Crystal  System  Theory  Strain energy E_s [meV per atom]  Average in-plane stress (σ_xx + σ_yy)/2 (tensile > 0) [GPa]
antimonselite (antimony(III) selenide)  (100) plane strained biaxially by +3%  MACE-MPA-0+D3(BJ) (machine-learned potential)  8.624  1.627